Compound, Symmetry, System, Functional, Remark, Result, experiment
ordered Ga0.875Al0.125P, No. 6, "v_Ga^0 defect (site 3 of 5), 32-atom cell", PBEsol, doubtful, cell spin magnetic moment 0.404 μB; maximum site-projected spin moment 0.080 μB, -
MnO6Pd2, No. 162, "nanosheet, 1 layer", r²SCAN+rVV10, -, average nearest-neighbor distance 1.934 Å; geometric thickness (center to center of the outermost atoms) 1.940 Å; unit-cell edge length a 5.148 Å, -
LaRhSb2, C2/m, "neutral La vacancy, 32-atom cell", r²SCAN, -, mean outward relaxation of the nearest neighbours around the defect -0.045 Å; largest atomic shift in the host crystal 0.104 Å, -
6R-calcium disilicide(11-20) surface, No. 166, 7.7 Å film, mBEEF, doubtful: it includes the strain energy of another functional's geometry, E_surf 1.0 J/m^2, -
Hg3Se2Te2Zn(11-20) surface, No. 160, 8.8 Å film, HISS, -, theoretical energy band gap 1.8 eV, -
Ba2CaO6Re, No. 87, "vanadium at the Re position, 1 in 4", rev-vdW-DF2, -, density of states N(E) averaged over approximately E_F ± 0.4 eV 0.340 states/eV per atom, -
HfZrB4, P6/mmm, "(11-20) surface, 9.4 Å film", PBEsol, -, density of states N(E) averaged over approximately E_F ± 0.2 eV 0.457 states/eV per atom, -
Ag4Zn3Zr2(001) surface, No. 69, 20.1 Å film, TASK, -, density of states N(E) averaged over approximately E_F ± 0.2 eV 0.476 states/eV per atom, -
CsIn5S8, No. 12, "Cl_S defect (site 3 of 4), 4.17% Cl", r²SCAN, -, theoretical largest eigenvalue gap in the neighborhood of the Fermi level 1.817 eV; theoretical energy of the lowest unoccupied state relative to the highest occupied state 0.000 eV, -
MoGa3, P42/mnm, "neutral Ga vacancy (3-fold site), 32-atom cell, Ga-rich", r²SCAN, -, formation energy 2.5 eV, -
BeZnSi2P4, I-4, "Cu substituting for Zn, 1 in 4", PBEsol, -, substitution energy 0.9 eV, -
Cs2CdGeS3O, P1, -, PBEsol, doubtful: the cell and its end members may not have kept one structure, excess enthalpy over a mechanical mixture of I-4 Cs2CdGeO4 and I-4 Cs2CdGeS4 8.134 meV atom⁻¹, -
TaNbCrRu, P4mm, "(110) surface, 6.6 Å film", MS-PBEl, -, total magnetic moment per atom 0.4 μ_B/atom, -
AlLa3S7Zn, No. 173, -, HISS+SOC, -, theoretical largest eigenvalue gap in the neighborhood of the Fermi level 3.632 eV; theoretical energy of the lowest unoccupied state relative to the highest occupied state 3.632 eV, -
B4CO4(110) surface, No. 82, 16.1 Å film, HSE06, -, electron affinity 2.2 eV, -
BaFeO5Sr2, -, "(010) thin film, about 12 Å thick (on the ordered crystal's own axes), with Se for the outermost O", vdW-DF-cx, doubtful, electron work function 3.7 eV, -
Mg5CuZn4, P4/mmm, "neutral Zn-on-Mg antisite (site 3 of 3), 40-atom cell, from the pure elements", r²SCAN, -, formation energy 0.0 eV, -
15R-silicon carbide, -, "O_C defect (site 2 of 5), 1 in 35", r²SCAN+D4, -, theoretical largest eigenvalue gap in the neighborhood of the Fermi level 2.145 eV; theoretical energy of the lowest unoccupied state relative to the highest occupied state 0.000 eV, "undoped SiC (15R, R3m): band gap = 2.9 eV (300 K)"
AuNi2Sn4, No. 166, "In_Au defect, 1 in 4", optB88-vdW, -, density of states N(E) averaged over approximately E_F ± 0.4 eV 0.396 states/eV per atom, -
TaW3(010) surface, No. 71, 6.7 Å film, r²SCAN+rVV10, doubtful, density of states N(E) averaged over approximately E_F ± 0.2 eV 0.864 states/eV per atom, -
Ag2Ga3La3Ni, No. 189, -, SevenNet-l3i5 (machine-learned potential), -, formation energy per atom -0.5 eV atom⁻¹, -
As2MgPd7Te2, No. 139, "Se_Te defect, 1 in 4", r²SCAN, -, density of states N(E) averaged over approximately E_F ± 0.4 eV 0.396 states/eV per atom, -
CuPd9Pt2, No. 123, -, r²SCAN, -, density of states N(E) averaged over approximately E_F ± 0.4 eV 1.436 states/eV per atom, -
ordered YAs0.2Sb0.8(110) surface, No. 139, 12.1 Å film, vdW-DF3-opt1, doubtful: it includes the strain energy of another functional's geometry, E_surf 0.7 J/m^2, -
AgAl8(110) surface, No. 139, 12.1 Å film, PBEsol, doubtful, density of states N(E) averaged over approximately E_F ± 0.2 eV 0.370 states/eV per atom, -
Ag2In2PdSc, No. 139, -, PBEsol, -, formation energy per atom -0.3 eV atom⁻¹, -
MgRuO4, P2/c, "(001) surface, 10.1 Å film", BEEF-vdW, -, electron work function 6.1 eV, -
VW, No. 221, -, LDA, -, density of states N(E) averaged over approximately E_F ± 0.4 eV 0.895 states/eV per atom, -
Cu2InMnSe4, No. 121, -, HSE06, -, maximum site-projected spin moment 4.387 μB, -
La3Rh4Ga2, C2/m, -, PBEsol, -, density of states N(E) averaged over approximately E_F ± 0.4 eV 0.617 states/eV per atom, -
MoSe8TaW2, No. 8, "v_W^0 defect (site 2 of 2), 24-atom cell, from the pure elements", rev-vdW-DF2, doubtful: it includes the strain energy of another functional's geometry, formation energy 3.2 eV, -
Cd4SSe4Zn, No. 44, -, r²SCAN, -, density 5.329 g/cm^3; average nearest-neighbor distance 2.571 Å; mean separation ⟨d⟩ between selenium and its 4 closest neighbors 2.606 Å, -